RhIr3O8 (P2/m) / DFT (r2SCAN) / density of states within about 0.4 eV of the Fermi energy: 0.493 states/eV per atom
V3Fe2Si (Fd-3m) / DFT (PBE) / lattice parameter a: 10.57 Å
AgBS2 (Pmc21) / optB88-vdW / calculated band gap: 0.00 eV
ordered Ga0.5Al0.5As (P3m1) / DFT (PBE) / volume per atom: 23.6 Å^3/atom
SrAl4 (I4/mmm), -3% axial strain in the [001] direction / DFT (PBE) / density of states within about 0.2 eV of the Fermi energy: 0.265 states/eV per atom / energy relative to the unstrained structure: 7.041 meV/atom / uniaxial stress (+ tensile, − compressive): -3.308 GPa
TaRuO4 (Cmmm) / DFT (PBEsol) (remark: doubtful: it includes the strain energy of another functional's geometry) / enthalpy of formation: -1.93 eV/atom
ScAsSe2Te, sheet, on the lattice of ScSbSe2Te / DFT (PBEsol) / lowest zone-centre optic mode frequency (negative when imaginary): 46.67 1/cm
Cs2AgScF6 (Fm-3m), in the Cs2AgGaF6 lattice / DFT (r2SCAN) / calculated minimum direct band gap: 4.550 eV
Hf2TiN3 (P-3m1), +3% biaxial strain parallel to (0001) / DFT (PBE) / lattice parameter a: 3.254 Å / c lattice constant: 7.490 Å / crystal density: 10.80 g/cm3 / mean nearest-neighbor separation: 2.245 Å / shortest center-to-vertex distance in the N coordination polyhedron: 2.232 Å / longest N bond length in the first coordination shell: 2.301 Å
TiSi5N8 (F-43m) / DFT (LDA) / average electron effective mass: 1.43 m_0
ordered Sn0.2Si0.3Ge0.5 (I-4m2) / DFT (PBE) / enthalpy of formation: 0.09 eV/atom
ordered SnSe0.4Te0.6 (R-3m) / PET-OMat-S (machine-learned potential) / lowest zone-centre optic mode frequency (negative when imaginary): -37.66 1/cm
ordered In0.75Ga0.25Te0.5Se0.5 (C2) / DFT (r2SCAN) / shortest center-to-vertex distance in the In coordination polyhedron: 2.619 Å / longest In bond length in the first coordination shell: 4.552 Å
ordered ZnTe0.5S0.5 (P4/mmm) / DFT (PBEsol) / lowest zone-centre optic mode frequency (negative when imaginary): -112.8 1/cm
RuNiAl2 (P4/mmm) / PET-OMat-S (machine-learned potential) (remark: without LO-TO splitting) / maximum zone-center phonon frequency (no LO-TO splitting): 380 1/cm
ordered Hf0.5Ti0.5Ge (Pmma) / DFT (PBE) / density of states within about 0.4 eV of the Fermi energy: 0.561 states/eV per atom